Calculated properties

## Mn₂MoO₆ (No. 162)
DFT (r2SCAN) results
lowest optical-branch frequency at the BZ center (negative for an imaginary mode): 210.6 cm^-1

## Co₃IrHf₂ (No. 166)
HISS results
remark: doubtful: the cells may be in different spin or electronic states, so their differences needn't come from the stated change
lowest optical-branch frequency at the BZ center (negative for an imaginary mode): 96.25 cm^-1